Calculated properties

ωB97M-V//ωB97X-D3(BJ) predicts that the gas-phase ligand exchange WOCl4 + Al(CH3)3 → WO(CH3)Cl3 + Al(CH3)2Cl (remark: not checked against measurements) has a H(TS) − ΣH(isolated starting reactants) at 298 K for step 1 of 2 on the singlet path of -44.4 kJ/mol.

PW6B95-D3(BJ)//ωB97X-D3(BJ) gives the gas-phase ligand exchange Ir(EtCp)(chd) + Al(CH3)3 → Ir(CH3)(chd) + Al(EtCp)(CH3)2 (chd: 1,3-cyclohexadiene) (remark: not checked against measurements) a H(TS) − ΣH(isolated starting reactants) at 298 K for step 2 of 2 on the singlet path of 72.1 kJ/mol.

PBE0-D3(BJ)//ωB97X-D3(BJ) predicts that the gas-phase silylation Ir(acac)(CO)2 + SiH4 → Ir(SiH3)(CO)2 + Hacac (Hacac: acetylacetone (enol), acac: acetylacetonate) (remark: not checked against measurements) has a H(TS) − ΣH(isolated starting reactants) at 298 K for step 2 of 2 on the singlet path of 99.2 kJ/mol.

ωB97M-V//ωB97X-D3(BJ) gives the gas-phase ligand exchange MoH2Cp2 + Zn(C2H5)2 → MoH(C2H5)Cp2 + ZnH(C2H5) (remark: not checked against measurements; part of the path wasn't followed, so the barrier may be higher) a ΔH‡(298 K) from separated reactants on the singlet surface of 154.6 kJ/mol.

r2SCAN-D4//ωB97X-D3(BJ) predicts that the gas-phase ligand exchange BCl3 + AlI3 → BCl2I + AlClI2 (remark: not checked against measurements) has a H(TS) − ΣH(isolated starting reactants) at 298 K for step 1 of 2 on the singlet path of -11.8 kJ/mol.

PBE0-D3(BJ)//ωB97X-D3(BJ) gives the gas-phase reaction HCl + Si(NH2)4 → NH3 + SiCl(NH2)3 (second reactant: a molecular model of an amino group; surface modeled: silicon nitride) (remark: not checked against measurements) a H(TS) − ΣH(isolated starting reactants) at 298 K for step 2 of 2 on the singlet path of -23.4 kJ/mol.

ωB97M-V//ωB97X-D3(BJ) gives the gas-phase protolysis Mo(CH2CHCH2)Cp(CO)2 + HCl → MoCpCl(CO)2 + CH3CHCH2 (remark: this method missed its lab check on activation energies) a H(TS) − ΣH(isolated starting reactants) at 298 K for step 2 of 2 on the singlet path of 81.3 kJ/mol.

PW6B95-D3(BJ)//ωB97X-D3(BJ) gives the gas-phase oxygen transfer CoCp(CO) + N2O → CoOCp(CO) + N2 (remark: the same calculation in ωB97M-V missed its lab check on activation energies; part of the path wasn't followed, so the barrier may be higher) a TS enthalpy at 298 K vs. separated reactants (triplet path, step 2 of 2) of 54.0 kJ/mol.

PBE0-D3(BJ)//ωB97X-D3(BJ) predicts that gas-phase CH4 activation by Ru(dmbd)(CO)2 to form the oxidative addition product RuH(dmbd)(CH3)(CO)2 (dmbd: 2,3-dimethylbutadiene) (remark: the same calculation in ωB97M-V missed its lab check on activation energies) has a H(TS) − ΣH(isolated starting reactants) at 298 K for step 2 of 2 on the singlet path of 56.5 kJ/mol.

PBE0-D3(BJ)//ωB97X-D3(BJ) gives the gas-phase silylation WH2Cp2 + SiH4 → WH2(SiH3)Cp + CpH (remark: not checked against measurements; strong spin-orbit coupling is left out) a H(TS) − ΣH(isolated starting reactants) at 298 K for step 1 of 2 on the singlet path of 172.7 kJ/mol.

PW6B95-D3(BJ)//ωB97X-D3(BJ) gives the bimolecular oxidative-addition reaction between Co(CO)2(NO)(g) and Si2H6(g) producing Co(SiH3)2(CO)2(NO)(g) (remark: the same calculation in ωB97M-V missed its lab check on activation energies; spin-contaminated) a H(TS) − ΣH(isolated starting reactants) at 298 K for step 2 of 2 on the singlet path of -9.9 kJ/mol.

PW6B95-D3(BJ)//ωB97X-D3(BJ) gives the gas-phase reaction SiCl(CH3)3 + Si(CH3)(OSiH3)3 → Si(CH3)4 + SiCl(OSiH3)3 (second reactant: a molecular model of a methyl; surface modeled: a low-k organosilicate) (remark: not checked against measurements; another of the model's groups binds in the highest saddle, which may lie too low) a H(TS) − ΣH(isolated starting reactants) at 298 K for step 1 of 2 on the singlet path of 215.8 kJ/mol.

PW6B95-D3(BJ)//ωB97X-D3(BJ) gives the gas-phase ligand exchange RhCp(CO)2 + AlCl3 → RhCl(CO)2 + AlCpCl2 (remark: not checked against measurements) a H(TS) − ΣH(isolated starting reactants) at 298 K for step 1 of 2 on the singlet path of 9.4 kJ/mol.

r2SCAN-D4//ωB97X-D3(BJ) gives the gas-phase protolysis PtCl2(CO)2 + CH3OH → Pt(CH3O)Cl(CO)2 + HCl (remark: the same calculation in ωB97M-V missed its lab check on activation energies; one step's saddle wasn't found in DFT) a H(TS) − ΣH(isolated starting reactants) at 298 K for step 1 of 2 on the singlet path of 98.1 kJ/mol.

r2SCAN-D4//ωB97X-D3(BJ) gives the gas-phase ligand exchange Ru(Me-amd)2(CO)2 + Si2H6 → RuH(Me-amd)(CO)2 + CH3NC(CH3)N(CH3)SiH2SiH3 (Me-amd: N,N'-dimethylacetamidinate) (remark: not checked against measurements) a H(TS) − ΣH(isolated starting reactants) at 298 K for step 2 of 2 on the singlet path of 69.1 kJ/mol.

r2SCAN-D4//ωB97X-D3(BJ) predicts that the gas-phase ligand exchange Co(CH2CHCH2)(CO)3 + SiH3N(CH3)2 → Co(N(CH3)2)(CO)3 + SiH3CH2CHCH2 (remark: not checked against measurements; part of the path wasn't followed, so the barrier may be higher) has a ΔH‡(298 K) from separated reactants on the singlet surface of 177.9 kJ/mol.

PBE0-D3(BJ)//ωB97X-D3(BJ) predicts that the gas-phase reaction HfCpCl3 + HOSiH2OSiH2OH → Hf(OSiH2OSiH2OH)Cl3 + CpH (path: direct proton transfer from the second OH; second reactant: a molecular model of a pair of neighbouring silanols; surface modeled: silica) (remark: not checked against measurements) has a H(TS) − ΣH(isolated starting reactants) at 298 K for step 1 of 2 on the singlet path of 16.2 kJ/mol.

PW6B95-D3(BJ)//ωB97X-D3(BJ) predicts that the gas-phase ligand exchange Rh(acac)(cod) + Al(CH3)3 → Rh(CH3)(cod) + Al(acac)(CH3)2 (acac: acetylacetonate, cod: 1,5-cyclooctadiene) (remark: not checked against measurements; one step's saddle wasn't found in DFT) has a H(TS) − ΣH(isolated starting reactants) at 298 K for step 2 of 2 on the singlet path of -91.2 kJ/mol.

PBE0-D3(BJ)//ωB97X-D3(BJ) gives the gas-phase ligand-exchange reaction NbBr5 + Al(CH3)3 → Nb(CH3)Br4 + Al(CH3)2Br (remark: not checked against measurements; one step's saddle wasn't found in DFT) a H(TS) − ΣH(isolated starting reactants) at 298 K for step 2 of 2 on the singlet path of -56.5 kJ/mol.

PW6B95-D3(BJ)//ωB97X-D3(BJ) gives the gas-phase ligand-exchange reaction BBr3 + AlCl3 → BBr2Cl + AlBrCl2 (remark: not checked against measurements) a H(TS) − ΣH(isolated starting reactants) at 298 K for step 2 of 2 on the singlet path of -33.2 kJ/mol.

CCSD(T)//ωB97X-D3(BJ) predicts that the gas-phase addition OsO4 + BH3 → OsH(O)3(BH2O) (remark: not checked against measurements; DFT didn't confirm the whole path; its basis overbinds saddles with such heavy atoms, so the barrier is probably too low) has a H(TS) − ΣH(isolated starting reactants) at 298 K for step 2 of 2 on the singlet path of -12.5 kJ/mol.

r2SCAN-D4//ωB97X-D3(BJ) gives the formation of IrH(CO)2 and BH2OC(CH3)(CHC(CH3)(O)) from Ir(acac)(CO)2 and BH3 via gas-phase ligand exchange (acac: acetylacetonate) (remark: not checked against measurements) a H(TS) − ΣH(isolated starting reactants) at 298 K for step 1 of 2 on the singlet path of -24.4 kJ/mol.

PW6B95-D3(BJ)//ωB97X-D3(BJ) gives the gas-phase ligand exchange Ir(acac)(CO)2 + AlH3 → IrH(CO)2 + AlH2(acac) (acac: acetylacetonate) (remark: not checked against measurements; part of the path wasn't followed, so the barrier may be higher) a H(TS) − ΣH(isolated starting reactants) at 298 K for step 2 of 2 on the singlet path of -135.4 kJ/mol.

PBE0-D3(BJ)//ωB97X-D3(BJ) gives the gas-phase reaction HN(CH3)2 + Si(OH)(OSiH3)3 → H2O + Si(OSiH3)3(N(CH3)2) (second reactant: a molecular model of a lone silanol; surface modeled: silica) (remark: not checked against measurements) a H(TS) − ΣH(isolated starting reactants) at 298 K for step 2 of 2 on the singlet path of 67.4 kJ/mol.